Within DFT-r2SCAN, the (11-20) surface plane of hexagonal niobium monosulfide (space group No. 187) (8.2-Å-thick slab) is found to have a DOS within ~0.2 eV of E_F of 0.783 states/eV per atom.
The (101) surface plane of tetragonal NiZr2 (space group No. 140) (4.0-Å-thick slab) was studied in DFT-PBE, where its DOS within ~0.2 eV of E_F equals 1.197 states/eV per atom.
The (10-10) surface plane of C14 CrBe2 (3.6-Å-thick slab) was studied in vdW-DF-cx (remark: doubtful), where its DOS within ~0.2 eV of E_F equals 0.676 states/eV per atom.
Within r2SCAN+rVV10, the (0001) surface plane of trigonal Mo2W (space group No. 164) (8.2-Å-thick slab) is found to have a DOS within ~0.2 eV of E_F of 0.771 states/eV per atom.
Within DFT (LDA), the (100) surface plane of orthorhombic W3NbC4 (space group No. 44) (7.4-Å-thick slab) is found to have a DOS within ~0.2 eV of E_F of 0.579 states/eV per atom.
Within DFT-PBEsol, monoclinic MoFeSi2 (space group No. 4) is found to have a DOS within ~0.2 eV of E_F of 0.780 states/eV per atom, a DOS spin polarization near E_F of 3.55 % and a largest local magnetic moment (spin contribution) of 0.268 Bohr magnetons.
The (010) surface plane of orthorhombic ZrWSi2 (space group No. 26) (10.0-Å-thick slab) was studied in DFT-r2SCAN, where its DOS within ~0.2 eV of E_F equals 0.479 states/eV per atom.
The (110) surface plane of half-Heusler BiPtLu (space group No. 216) (6.9-Å-thick slab) was studied in DFT-PBE, where its DOS within ~0.2 eV of E_F equals 0.316 states/eV per atom.
Within DFT-PBEsol, the (100) surface plane of orthorhombic VTa (space group No. 65) (8.0-Å-thick slab) is found to have a DOS within ~0.2 eV of E_F of 1.134 states/eV per atom.
Within PW91, the (001) surface plane of palladium (11.6-Å-thick slab) is found to have a DOS within ~0.2 eV of E_F of 2.099 states/eV per atom.
A (100) thin film of ordered Zr0.5Ti0.5Si (≈8-Å-thick layer with the outermost Ti substituted by V, indices in the ordered crystal's lattice basis) was studied in DFT-PBE, where its DOS within ~0.2 eV of E_F equals 0.644 states/eV per atom, its DOS spin polarization near E_F equals 18.80 % and its largest local magnetic moment (spin contribution) equals 1.163 Bohr magnetons.
The (100) surface plane of monoclinic Cu2NbTi (space group No. 10) (9.6-Å-thick slab) was studied in DFT-PBEsol, where its DOS within ~0.2 eV of E_F equals 1.091 states/eV per atom.
Within vdW-DF-C09, C40 niobium disilicide is found to have a DOS within ~0.2 eV of E_F of 0.378 states/eV per atom.
Within rev-vdW-DF2, a nanosheet of 1T-tantalum disulfide (2-layer stack) is found to have a DOS within ~0.2 eV of E_F of 0.497 states/eV per atom.
Within DFT (LDA), a sheet of GaSbTe3 (space group R3m) (2 layers) (remark: doubtful) is found to have a DOS within ~0.2 eV of E_F of 0.310 states/eV per atom.
TaW (space group Cmmm) was studied in DFT-PBE, where its DOS within ~0.2 eV of E_F equals 0.759 states/eV per atom and its Fermi-surface average of v_F equals 6.318 10⁵ m/s.
Within DFT-PBEsol, the (0001) surface of hcp Ag (space group P63/mmc) (18.8 Å film) is found to have a DOS within ~0.2 eV of E_F of 0.289 states/eV per atom.
hcp copper was studied in DFT-PBEsol, where its DOS within ~0.2 eV of E_F equals 0.324 states/eV per atom and its Fermi-surface average of v_F equals 9.607 10⁵ m/s.
Within DFT-PBEsol, the (100) surface of TaWMo (space group Fmm2) (4.8 Å film) is found to have a DOS within ~0.2 eV of E_F of 1.407 states/eV per atom.
A (10-10) thin film of PbSc2 (film thickness ~9 Å) was studied in DFT-PBEsol, where its DOS within ~0.2 eV of E_F equals 1.600 states/eV per atom.
The (001) surface plane of titanium nitride (8.5-Å-thick slab) was studied in DFT-PBEsol, where its DOS within ~0.2 eV of E_F equals 0.565 states/eV per atom.
The (100) surface plane of orthorhombic NiPtGeSi (space group No. 31) (7.1-Å-thick slab) was studied in DFT-PBEsol, where its DOS within ~0.2 eV of E_F equals 0.448 states/eV per atom.
The (111) surface of Fe3Si (space group Pm-3m) (4.1 Å film) was studied in DFT-PBE, where its DOS within ~0.2 eV of E_F equals 1.095 states/eV per atom, its DOS spin polarization near E_F equals -53.97 % and its largest local magnetic moment (spin contribution) equals 2.268 Bohr magnetons.
The (100) surface of TaWN2 (space group Pmn21) (7.6 Å film) was studied in DFT-r2SCAN, where its DOS within ~0.2 eV of E_F equals 0.367 states/eV per atom.